First-principles data

Calculations on the reaction O-H* + Ru(EtCp)2 → O-Ru(EtCp)* + EtCpH (Ru(EtCp)2 = bis(ethylcyclopentadienyl)ruthenium) at a full inhibitor layer of butylphosphonic acid (bound by BuPO3H2 + OH* → PC4H10O3* + H2O; 0.7 per nm²) on model SiOCH: methylated a-SiO2, 2.8 Si-CH3 nm⁻², 1.4 OH nm⁻² (1.45 nm² slab cell, gas phase at 10 Pa) with transition-state theory on rev-vdW-DF2//r2SCAN+rVV10 (remark: not checked against measurements; one patch of a glass that a learned potential made; the slab may have a lower form; with estimated vibrations) yield a common logarithm of the forward reaction rate coefficient (per second, from the adsorbed state) at 250 °C of -10.3.

Calculations on the reaction WCl4* → WCl3* + Cl* (further dissociation; following WCl5 → WCl4* + Cl*; the grafted W is bonded to four Mo of the surface) on bare Mo(110) (1.12 nm² cell) with r2SCAN+rVV10 yield a ZPVE correction to the activation barrier of 0.00 eV.

Calculations on LaNi5P3 (Cmcm) (r2SCAN-optimized geometry with lattice parameters a < c < b) with LAK yield a ⟨v_F⟩ of 2.52 ×10⁵ m/s.

Calculations on Y-doped wurtzite ZnO with Y on 8.33% of cation sites and charge-compensating vacancies on 4.17% of cation sites (unstressed single-domain crystal, disorder represented by a single Zn42Y4O48 quasirandom cell) with r2SCAN (remark: the same calculation in r2SCAN+rVV10 missed its lab check; functionals disagree widely) yield a d33,f piezo coefficient of a clamped thin film (c-axis direction) of 5.12 pm/V.

With rev-vdW-DF2//r2SCAN+rVV10, we obtain for the etch step *Zn + *OH + HI(g) → *Zn-I + H2O(g) (HI turning OH into H2O, with its I going to Zn) on amorphous InGaZnO4 with an OH coverage of 6.9 nm⁻² (1.16 nm² supercell) (remark: not checked against measurements; no saddle was found; one patch of a glass that a learned potential made; the barrier from the intact adsorbed state is unknown; the surface is metastable, as it has a lower form) an overall activation energy with desorption included, taken as the largest climb from any state to a later one of 0.07 eV.

With HSE06, we obtain for W replacing Ga in wurtzite GaN (P6_3mc) (lowest-energy structure taken separately for each charge) (remark: not checked against measurements) a lowest of the three principal elastic dipole components, charge +2, Fermi level pinned to the VBM (positive = lattice dilation) of 2.3 eV, an elastic dipole P_mid (intermediate eigenvalue, positive for outward expansion of the crystal), charge +2, E_F = VBM of 9.2 eV and an elastic dipole tensor, max. principal value (q = +2, E_F at VBM, > 0 for expansion) of 11.2 eV.

With r2SCAN+rVV10, we obtain for a free-standing (010) film of 6 cation layers cut from polar orthorhombic (Pca21) Hf0.5Zr0.5O2 (polar axis c, Hf and Zr in alternate planes, with 2 NH3 taken up on each face per 27 Å² cell) (remark: not checked against measurements) a normalised mid-film polar displacement δ/δ_bulk along the bulk displacement direction of 110 %, an abs. IP polar displacement, cations vs. anions, film center of 0.316 Å and a magnitude of the relative cation–anion displacement along the surface normal in the middle of the slab of 0.000 Å.

With transition-state theory on optB88-vdW//r2SCAN+rVV10, we obtain for the reaction O-H* + GaMe3 → O-GaMe2* + CH4 (GaMe3 = trimethylgallium) at a full inhibitor layer of (dimethylamino)trimethylsilane (bound by SiMe3(NMe2) + H* → SiC3H9* + C2H7N; 2.7 per nm²) on amorphous Al2O3 with 7.2 OH per nm² (1.11 nm² cell, gas at 10 Pa) (remark: not checked against measurements; one patch of a glass that a learned potential made; the slab has a lower form; with estimated vibrations) an Arrhenius activation energy for reaction from the adsorbed state (250 °C) of 0.90 eV, a common logarithm of the forward reaction rate coefficient (per second, from the adsorbed state) at 250 °C of 1.3, a decadic logarithm of the reverse reaction rate constant, k in s⁻¹, at 250 °C of -6.0, an Arrhenius desorption energy E_des of the gaseous product, T = 250 °C of 0.11 eV, a common logarithm of k_des in s⁻¹ for the volatile product at 250 °C of 11.4 and a log10 of the reactive uptake coefficient at 250 °C of -8.6.

Calculations on the gas-phase dissociative electron attachment e⁻ + BBr3(CO) → BBr2(CO)⁻ + Br with ωB97M-V//ωB97X-D3(BJ) (remark: not checked against measurements) yield a thermochemical onset at 0 K of 0.90 eV.

Calculations on the reaction Ru(EtCp)2 → C14H17Ru* + H* (by C-H scission; Ru(EtCp)2 = bis(ethylcyclopentadienyl)ruthenium) at a full inhibitor layer of hexanethiol (bound by HexSH → C6H13S* + ½ H2; 5.7 per nm²), less one molecule per cell, on bare ruthenium(0001) (1.57 nm² slab cell, gas phase at 10 Pa) with transition-state theory on r2SCAN+rVV10 (remark: not checked against measurements; assumes that the H is carried off; with estimated vibrations) yield a log10 of the net rate per site in s⁻¹ at 150 °C, ignoring competing reactions of -9.5, a log10 of the net rate per site in s⁻¹ at 250 °C, ignoring competing reactions of -8.0 and a log10 of the net rate per site in s⁻¹ at 350 °C, ignoring competing reactions of -6.9.

Calculations on vacancy-assisted diffusion of substitutional Ru on Rh sites in face-centered cubic Rh (path: the lowest for long-range travel) with RPBE (remark: a rival form or path lies close; the same calculation in PBEsol missed its lab check) yield a pressure derivative of the migration barrier, dE_m/dP of 3.5 Å³, a strain derivative of the migration barrier for biaxial strain in the (111) plane (tensile positive), minimum over orientations of -92 meV/%, a strain derivative of the migration barrier for biaxial strain in the (111) plane (tensile positive), maximum over orientations of -65 meV/%, a min. dE_m/dε over orientations (uniaxial stress ∥ [100], tensile ε > 0) of -118 meV/% and a max. dE_m/dε over orientations (uniaxial stress ∥ [100], tensile ε > 0) of 27 meV/%.

Calculations on substitutional C on the Se site in a freestanding puckered SnSe monolayer with HSE06 (remark: depends on the cell's size; one charge is never the lowest in HSE06 (negative U); such values missed their lab check) yield a (+/0) charge transition level above the VBM of -0.11 eV, a (+/0) charge transition level below the CBM of 1.71 eV and a (+1/0) charge transition level relative to the vacuum level of -4.89 eV.

With LDA on r2SCAN+rVV10 geometries, we obtain for Gd substituting for Hf at the 180° domain wall on (100) in ferroelectric orthorhombic (Pca2_1) HfO2 (defect of charge -1 at (0.5, 0, 0.5) in paraelectric parent coordinates, one per 51 Å² of wall, tetragonal pattern unreversed, polar layers unshifted, oxygen staying within its cation tetrahedron as the wall advances) (remark: not checked against measurements; depends on the cell's width) an energy barrier for moving the defect-free domain wall over the same wall area of 0.316 eV.

Calculations on the etch step (*Si)SiCl3 + Cl(g) → *Si• + SiCl4(g) (Cl• breaking the last Si-Si back bond; once the site has reacted with 2 Cl2; Ge in place of one of the site's Si neighbours) on silicon (100)-(2×1) with a single chlorine on each dimer atom (1.18 nm² supercell) with RPBE//r2SCAN+rVV10 (remark: r2SCAN+rVV10 missed its lab check on barriers; a lower path may exist; includes the strain of a crowded layer; semilocal DFT tends to lower or remove radicals' barriers; without the halogen atom's spin-orbit coupling) yield a TS energy relative to separated reactants of 0.34 eV.

Calculations on the (311) twin in C11b-type MoSi2 with r2SCAN + Landauer transport (remark: this method missed its lab check on pure metals' clean boundaries; sensitive to the cell, as the crystal has few channels; may not be converged) yield a specific resistance of 13.6 fΩ m², a mean probability of electron backscattering at the interface of 61.0 % and an area-normalized Landauer conductance of 0.04498 ×10¹⁵ S/m².

With r2SCAN, we obtain for F on O's site in amorphous Ga-Zn oxide (Ga:Zn = 1:5) (at an O site originally bonded to Zn at 1.89 Å, Zn at 1.94 Å, Zn at 1.96 Å, Zn at 2.19 Å) (remark: a learned potential made the glass; not checked against measurements; one site in one model; the ion has left its site, so it's more like an interstitial near a neutral vacancy) a (+/-) charge transition level below the CBM of -0.40 eV.

Calculations on the gas-phase ion-pair formation e⁻ + AlMe2(OH) → AlMe(OH)⁺ + CH3⁻ + e⁻ with CCSD(T)//ωB97X-D3(BJ) (remark: not checked against measurements) yield a thermochemical onset at 0 K of 10.07 eV.

With scalar-relativistic r2SCAN, we obtain for an isolated neutral Nb–Re atom pair (ΔE = E_pair − ΣE_atom, lowest electronic state identified) (remark: not checked against measurements; lacks spin-orbit coupling, which matters here) a pair interaction energy at an interatomic distance of 1.8 Å of -3.159 eV and a pair interaction energy at an interatomic distance of 2 Å of -4.320 eV.

With transition-state theory with Eckart tunneling on ωB97M-V//ωB97X-D3(BJ), we obtain for the gas-phase protolysis Pt(MeCp)(CH3)3 + HN(CH3)2 → Pt(N(CH3)2)(MeCp)(CH3)2 + CH4 (remark: this method missed its lab check on rates) a log₁₀ of the second-order rate constant (cm³ molecule⁻¹ s⁻¹) in the infinite-pressure limit at 100 °C of -41.6, a log₁₀ of the second-order rate constant (cm³ molecule⁻¹ s⁻¹) in the infinite-pressure limit at 200 °C of -36.2, a log₁₀ of the second-order rate constant (cm³ molecule⁻¹ s⁻¹) in the infinite-pressure limit at 300 °C of -32.6 and a log₁₀ of the second-order rate constant (cm³ molecule⁻¹ s⁻¹) in the infinite-pressure limit at 400 °C of -29.9.

With r2SCAN-D4//ωB97X-D3(BJ), we obtain for gaseous CuF(vtms) (name: fluoro(vinyltrimethylsilane)copper) (remark: not checked against measurements) a vertical EA of 0.16 eV, an adiabatic EA of 0.61 eV and a VDE of the anion of 1.04 eV.

With LAK on r2SCAN geometries, we obtain for an O atom (bonded to 2 In and 2 Ga; 3.17 Å from the defect) at an O vacancy holding two H (charge +2; as one H on metal and a hydroxyl; the missing O was bonded to 2 In and 1 Zn; nearest metals In at 1.9 Å, Zn at 2.3 Å, In at 2.6 Å, Ga at 2.9 Å and Ga at 3.3 Å) in In-Ga-Zn oxide (amorphous, 3:2:1 metal atomic ratio) (remark: such values missed their lab check; a learned potential made the glass; the sign means little, as η is near 1) a ¹⁷O C_Q of 2.77 MHz.

Calculations on a Zn atom (bonded to 4 O; 3.41 Å from the defect) at an O vacancy holding one H (charge +1; as H on metal; the missing O was bonded to 2 In and 2 Zn; nearest metals Zn at 1.9 Å, In at 2.1 Å, In at 2.9 Å, Zn at 3.1 Å and Ga at 3.1 Å) in amorphous In-Ga-Zn oxide (In:Ga:Zn = 3:1:2) with HSE06 on r2SCAN geometries (remark: such values missed their lab check; a learned potential made the glass) yield a C_Q (e²qQ/h) of ⁶⁷Zn of 17.0 MHz.

Calculations on the reaction Ga* + F* + Al(CH3)3(g) → Ga(CH3)* + AlF(CH3)2(g) at the added Ga atom (originally bonded to 6 F) on GaF3(01-12) with one added GaF3 unit (2.01 nm² cell) with HSE06-D3(BJ)//r2SCAN+rVV10 (remark: not checked against measurements) yield a ΔE of ligand uptake of -1.64 eV.

Calculations on the gas-phase dissociative ionization e⁻ + Ru(CO)3(PMe3) → Ru(CO)3⁺ + PMe3 + 2 e⁻ with B2GP-PLYP-D3(BJ)//ωB97X-D3(BJ) (remark: not checked against measurements) yield a thermochemical onset at 0 K of 10.23 eV.

With PBE0-D3(BJ)//ωB97X-D3(BJ), we obtain for the SiH(NH2)2 + H⁻ channel of DEA to gaseous SiH2(NH2)2 (remark: not checked against measurements) a thermochemical onset at 0 K of 3.16 eV.

Calculations on the gas-phase dissociative ionization e⁻ + AlCl(OtBu) → Al(OtBu) + Cl⁺ + 2 e⁻ with r2SCAN-D4//ωB97X-D3(BJ) (remark: not checked against measurements) yield a thermochemical onset at 0 K of 16.32 eV.

Calculations on the SiF2 + O⁻ channel of DEA to gaseous SiOF2 with B2GP-PLYP-D3(BJ)//ωB97X-D3(BJ) (remark: not checked against measurements) yield a thermochemical onset at 0 K of 3.86 eV.

Calculations on a substitutional nitrogen impurity (N_O) in amorphous In-Ga-Zn-O of composition In:Ga:Zn = 1:1:2 (O position, pre-defect bond distances (Å): 1.92 (Ga), 1.94 (Zn), 2.03 (Zn), 2.20 (In)) with DD-PBE0 (remark: a learned potential made the glass; not checked against measurements, and a related check on crystals missed; a single hole may be bound too weakly; one site in one model) yield an effective Hubbard correlation energy U of the defect of -0.12 eV.

Calculations on interstitial F (F_i) diffusion in IrO2 (P4_2/mnm) (highest-lying saddle-point configuration for fluorine migration in the [001] direction, with 4 Ir and 5 O beside the migrating atom) with r2SCAN yield a minimum F-Ir distance of 2.12 Å, a minimum F-O distance of 2.12 Å, a distance from F to the nearest ideal O lattice site of 1.58 Å and a site-to-site distance d for the F jump of 1.63 Å.

With PBEsol on rescaled r2SCAN geometries, we obtain for a free-standing wire, 0.96 nm across and running along [001], of CuAl2 (I4/mcm) (modeled as a periodic Al16Cu8 cell of 24 atoms) (remark: not checked against measurements; partly reconstructed from the ideal cut) an energy per atom relative to the bulk crystal at 0 K of 0.553 eV/atom and an excess energy normalized by the nominal surface area at 0 K of 1.47 J/m2.

With r2SCAN, we obtain for the (0001) intrinsic stacking fault with ...ABABCACA... stacking in InN (P6_3mc) (2×10²⁰ h⁺/cm³ in the valence band) a dilatation normal to the fault plane of 0.039 Å.

Calculations on an O atom (of a hydroxyl; neighbours In at 2.10 Å (which has 4 O), In at 2.26 Å (6 O); H at 0.979 Å; 0.98 Å from the defect) at interstitial H (charge +1; as a hydroxyl; nearest metals Zn at 2.5 Å, Zn at 2.6 Å, In at 2.6 Å, In at 2.6 Å and In at 2.8 Å) in amorphous In-Ga-Zn oxide (In:Ga:Zn = 5:1:6) (1 eV broadening, energy scale calibrated to ZnO's measured peak) with r2SCAN with half a core hole (remark: such values missed their lab check; a learned potential made the glass) yield an O K-edge XANES onset energy at σ = 0.25 Mb of 532.72 eV, a centroid energy of the O K-edge absorption spectrum between 528 and 548 eV of 539.63 eV, an O K-edge NEXAFS peak position (1st of 3) of 534.1 eV, an energy of the 2nd of 3 peaks in the O K-edge XANES of 538.9 eV and an energy of the 3rd of 3 peaks in the O K-edge XAS spectrum of 542.7 eV.